Calculated properties

coloradoite (HgTe), +1.2% (001) biaxial strain by r²SCAN → lowest zone-centre optic mode frequency (negative when imaginary) 97.58 cm^-1, average lattice thermal conductivity at 300 K 1.514 W/(m·K), lattice thermal conductivity perpendicular to the c axis at 300 K 1.508 W/(m·K), c-axis lattice thermal conductivity at 300 K 1.526 W/(m·K), average lattice thermal conductivity of the isotopically pure crystal at 300 K 1.518 W/(m·K) [measured: HgTe (F-43m): thermal conductivity 2 W/(m K) (298 K, undoped); unstrained HgTe (F-43m): thermal conductivity 0.02 W/(cm K); unstrained HgTe (sphalerite, F-43m): thermal conductivity 2 W/(m K) (300 K)]
YSI (R-3m) by rev-vdW-DF2 → lowest zone-centre optic mode frequency (negative when imaginary) 50.25 cm^-1, average lattice thermal conductivity at 300 K 1.821 W/(m·K), lattice thermal conductivity perpendicular to the c axis at 300 K 2.408 W/(m·K), c-axis lattice thermal conductivity at 300 K 0.649 W/(m·K), average lattice thermal conductivity of the isotopically pure crystal at 300 K 1.825 W/(m·K)
ScAsS3Se (P1, triclinic), using the GaAsS3Se cell parameters by r²SCAN → lowest zone-centre optic mode frequency (negative when imaginary) 64.19 cm^-1, relative permittivity ε<sub>r</sub> (electronic contribution, averaged over directions) 6.395, n<sub>∞</sub> (orientational average) 2.529
HfV<sub>2</sub>C<sub>2</sub> (R-3m) by PET-MAD-S 1.6 (machine-learned potential) → lowest zone-centre optic mode frequency (negative when imaginary) 137.5 cm^-1
TiIr<sub>5</sub> (Cmmm) by PET-OMat-S (machine-learned potential) → lowest zone-centre optic mode frequency (negative when imaginary) 94.64 cm^-1
NbPd<sub>2</sub>Zn<sub>3</sub> (P4mm) by MACE-MPA-0 (machine-learned potential) → lowest zone-centre optic mode frequency (negative when imaginary) 70.18 cm^-1
wurtzite SiGe (P63mc), +3.6% shear strain between [11-20] and [0001] by PET-OMat-S (machine-learned potential) → lowest zone-centre optic mode frequency (negative when imaginary) 72.72 cm^-1
Ba<sub>2</sub>MgIn<sub>3</sub> (Cm) by r²SCAN → lowest zone-centre optic mode frequency (negative when imaginary) 56.26 cm^-1
InGaAsBi (P3m1), keeping the InGaPBi lattice by PET-OMAD-S (machine-learned potential) → lowest zone-centre optic mode frequency (negative when imaginary) 25.67 cm^-1
Ti<sub>3</sub>Cu<sub>2</sub> (I4/mmm), under an applied pressure of 4 GPa by PET-OMAD-S (machine-learned potential) → lowest zone-centre optic mode frequency (negative when imaginary) 154.3 cm^-1
CaPbTi2O6 (P4mm) by GGA-PBEsol → lowest zone-centre optic mode frequency (negative when imaginary) 57.75 cm^-1
Ba<sub>2</sub>AlNbO<sub>6</sub> (Fm-3m), under an applied pressure of 1.5 GPa by GGA-PBEsol → lowest zone-centre optic mode frequency (negative when imaginary) 136.3 cm^-1, relative permittivity ε<sub>r</sub> (electronic contribution, averaged over directions) 4.950, n<sub>∞</sub> (orientational average) 2.225, optical birefringence (extraordinary minus ordinary) 0.000
CrNi<sub>2</sub> (P6<sub>3</sub>/mmc) by r²SCAN (remark: doubtful) → lowest zone-centre optic mode frequency (negative when imaginary) 76.79 cm^-1
paraguanajuatite (Bi<sub>2</sub>Se<sub>3</sub>) by DFT-LDA → lowest zone-centre optic mode frequency (negative when imaginary) 43.99 cm^-1
Eu<sub>2</sub>Ag<sub>6</sub>AlGa<sub>3</sub> (P-6m2) by GGA-PBEsol → lowest zone-centre optic mode frequency (negative when imaginary) 44.15 cm^-1
epsilon1-Cu<sub>3</sub>Ge (Pmmn) by GGA-PBEsol → lowest zone-centre optic mode frequency (negative when imaginary) 104.7 cm^-1